Calculated properties

Task: estimate the r2SCAN+rVV10 with independent particles and HSE06's gap, where absorption reaches 1 per μm result for Al5Nb3O12 [Cmcm] (remark: by direct transitions alone, 0.18 eV above the indirect gap).
Answer: optical absorption edge taken at α = 1 μm⁻¹ 2.16 eV

Q: What does DFT-HSE06 give for CuSc2AsSe2 [R3m]?
A: The net magnetization is 0.00 Bohr magnetons per atom.

Q: What does DFT-PBEsol give for La2AlI3 [P-3m1, No. 164]?
A: The formation enthalpy is -1.18 eV/atom.

Task: estimate the DFT-r2SCAN result for Sc4Ru3Al(310) [Im-3m, No. 229].
Answer: surface energy γ 1.64 J/m²

Q: What does G0W0 from r2SCAN give for Li3Ti4PdPt3In3Sn [Cm, No. 8] (start: r²SCAN)?
A: The minimum direct G0W0 band gap (r2SCAN starting point) is 1.00 eV and the lowest direct bandgap relative to the fundamental bandgap (one-shot GW from r2SCAN) is 0.05 eV.

Q: What does r2SCAN+rVV10 give for Tl3LaS3(20-1) [P21/m, No. 11]?
A: The surface energy γ is 0.25 J/m².

Task: estimate the PBEsol, with independent particles result for ScRu2Sb [Fm-3m, No. 225] (gap: HSE06, wavelength: 365, period: 100, width: 30, height: 150).
Answer: film n at 365 nm 3.13 and thin-film extinction coefficient (k) at λ = 365 nm 2.33

Q: What does rev-vdW-DF2 give for B9C2N9 [P1, No. 1]?
A: The calculated density is 2.32 g cm⁻³ and the energy relative to the most stable decomposition products is 50 meV/atom.

Task: estimate the r2SCAN+rVV10 result for vanadium pentoxide (V2O5) [Pnma, No. 62].
Answer: formation enthalpy -2.48 eV/atom
When V2O5 (orthorhombic, Pmmn) is measured, the formation enthalpy is -1558 kJ/mol (298 K).

Q: What does r2SCAN+rVV10 give for ScHf5CuTe2 [Amm2]?
A: The shear modulus G is 66 GPa and the Young modulus is 167 GPa.

Q: What does DFT-r2SCAN give for Ca3Ag4I10 [P-1]?
A: The bulk elastic modulus is 9 GPa.

Task: estimate the HSEsol result for Ag2ZnO2 [I4/mmm, No. 139].
Answer: formation enthalpy -0.57 eV/atom

Task: estimate the vdW-DF-cx result for Nb2NiSe6 [P-3m1].
Answer: atomic volume 19.9 Å^3/atom

Q: What does DFT-r2SCAN give for cubic perovskite BaNbO3 [Pm-3m]?
A: The bulk resistivity times mean free path, ρ_0λ is 15.2 10⁻¹⁶ Ω m², the ρ_0λ along the optimal transport axis is 15.2 10⁻¹⁶ Ω m², the resistivity–mean free path product along the least favorable axis is 15.2 10⁻¹⁶ Ω m² and the transport spin polarization (negative if minority spins dominate) is 0.00 %.

Task: estimate the derived from AMSET without the carriers' screening of phonons (r2SCAN's bands fitted to HSE06's, with spin-orbit coupling), and from the phonons' Boltzmann equation (r2SCAN+rVV10) result for magnesium polonide (MgPo) [P63/mmc, No. 194] (temperature: 900, bands: hse06, carriers: electrons, doping: 19).
Answer: ZT_max (n-type, T = 900 K, κ_ph scaled from 300 K) 0.73

Task: estimate the DFT-r2SCAN result for Li3Mn4Co5Sb4 [P-43m].
Answer: formation enthalpy -0.17 eV/atom

Q: What does DFT-HSE06 give for molybdenum(III) oxide (Mo2O3) [Pbcn, No. 60] (temperature: 300)?
A: The 4-phonon to total scattering rate ratio τ_4ph⁻¹/τ_tot⁻¹ for heat-carrying modes at 300 K (HSE06) is 2 % and the phonon mean free path at 50% cumulative lattice thermal conductivity at 300 K (BTE, HSE06) is 27.9 nm.

Task: estimate the DFT-PBEsol result for ScTi2Ru3 [P4/mmm, No. 123].
Answer: atomic volume 14.7 Å^3/atom

Q: What does DFT-HSE06 give for CePd6O8 [Pm-3]?
A: The calculated E_g (direct) is 0.62 eV.

Task: estimate the DFT-r2SCAN result for Ba12PdAu6 [R-3, No. 148].
Answer: plasma energy ħω_p (r2SCAN) 1.54 eV, r2SCAN resistivity of a square wire of width 8 nm at 300 K 198.7 μΩ·cm, phonon-limited resistivity at 77 K from the Ziman formula (r2SCAN) 44.32 μΩ·cm, Drude relaxation time at 300 K 11.1 fs, phonon-limited temperature coefficient of resistivity α (r2SCAN, 300 K) 0.337 % per K and resistivity anisotropy ρ_max/ρ_min (r2SCAN) 1.39

Q: What does DFT-r2SCAN give for disilicon carbide (Si2C) [Pna21, No. 33]?
A: The calculated density is 2.89 g cm⁻³, the energy relative to the most stable decomposition products is 675 meV/atom, the crystal binding energy relative to isolated atoms is 5.17 eV/atom and the electronic DOS g(E_F) is 0.17 per eV per atom.

Task: estimate the Eliashberg theory (on r2SCAN's linear response, with PBEsol's spin-orbit correction) result for C40 tantalum digermanide (spin-orbit: if heavy).
Answer: superconducting critical temperature T_c from the isotropic Eliashberg equations 2.4 K, anisotropic Eliashberg Tc with the r2SCAN functional (incl. SOC correction, if any) 2.6 K, EPC constant λ 0.58, logarithmic average phonon frequency ω_log in r2SCAN, including any spin-orbit correction 16.2 meV, r2SCAN electronic specific heat coefficient γ, including any spin-orbit correction 4.45 mJ/(mol K²) and clean-limit λ_L (r2SCAN, SOC-corrected where applicable) 65 nm
Measurements on it find a superconducting temperature of 1.93 K (C40, bulk specimen).

Q: What does DFT-r2SCAN give for MnTi2O5 [C2/c, No. 15]?
A: The atomic volume is 10.9 Å^3/atom.

Q: What does rev-vdW-DF2 give for Na2N [Imm2, No. 44]?
A: The calculated density is 1.35 g cm⁻³, the energy relative to the most stable decomposition products is 73 meV/atom and the electronic DOS g(E_F) is 0.42 per eV per atom.